LDA (VWN) predicts that CoPt2Ni(110) (Pmmm) (8.6 Å thick layer) has a mean density of states in a window of roughly ±0.2 eV centred on EF of 1.264 states/eV per atom, a spin polarization around the Fermi energy of -49.63 % and a largest local spin magnetic moment μ_spin of 1.941 μ_B.

r²SCAN predicts that a N_C center (next to 3 Nb and 3 Ta) in Ti2NbTa2C5 (R3m) (20% N doping) (remark: doubtful: the average over energy may be far from the value at the Fermi level itself, and can even change the other way) has a mean density of states in a window of roughly ±0.4 eV centred on EF of 0.304 states/eV per atom.

r²SCAN predicts that HfTiCSi(100) (Pmn2_1) (6.1 Å thick layer) has a calculated band gap of 0.00 eV.

PBE predicts that a neutral Ge vacancy (next to 3 Ge and 1 Si) in Ge3Si2C (P3m1) (24-atom cell, from the pure elements) has an energy of formation of 1.46 eV.

PBE gives a Va_O^{×} center (site 3 of 5) in silica (C2) (24-site supercell, μ_O at the O-rich limit) (remark: doubtful) an energy of formation of 5.51 eV.

PBE gives the (100) surface of Au3In (Pmmn) (9.4 Å film) a workfunction of 4.69 eV.

HSE06@PBE predicts that CuPt-ordered Ga0.5Al0.5As(11-20) (16.0 Å thick layer) has a calculated minimum direct band gap of 1.836 eV.

MACE-MPA-0 (machine-learned potential) predicts that a Zr_i^{×} center in ordered Hf0.5Zr0.5O2 (P-4m2) (24-atom host supercell, chemical potentials taken from the elemental phases) has an energy of formation of 4.86 eV.

r²SCAN predicts that BiCu (P63/mmc) has an a of 4.363 Å and a unit-cell edge length c of 5.161 Å.

PBE predicts that anti-NiAs-type niobium nitride(10-10) (7.7 Å thick layer) has a workfunction of 3.59 eV. In experiments on NbN (phase not stated), the work function is 3.92 eV.

PBEsol predicts that potassium thioantimonate(001) (I-43m) (7.7 Å thick layer) has an E_surf of 0.25 J m⁻².

r2SCAN+D3(BJ) predicts that Li3Si2 (P4/mbm) (remark: doubtful: it includes the strain energy of another functional's geometry) has an enthalpy of formation of -0.18 eV atom⁻¹.

PBE predicts that diniobium carbide(11-20) (P-3m1) (12.5 Å thick layer) has a mean density of states in a window of roughly ±0.2 eV centred on EF of 0.568 states/eV per atom.

r²SCAN predicts that RhCo (Amm2) (remark: doubtful: it includes the strain energy of another functional's geometry) has an enthalpy of formation of 0.03 eV atom⁻¹.

LDA gives a S_Se center in WMoSe2Te2 (P-6m2) (substitution level 1/8) (remark: doubtful: it includes the strain energy of another functional's geometry) a ΔE_sub of -0.56 eV.

MACE-MPA-0+D3(BJ) (machine-learned potential) gives Bi4Sb4S6TeSe5 (Pm) a VRH shear modulus G of 15.70 GPa, a Hill Young's modulus EH of 40.77 GPa, a highest phonon frequency at q = 0 for the cell used in the calculation of 276.5 cm⁻¹, a mixing enthalpy with respect to R3m Bi2Sb2S3Te3 and R3m Bi2Sb2S3Se3 of 5.750 meV/atom and a Voigt-Reuss-Hill Poisson ratio ν_VRH of 0.298.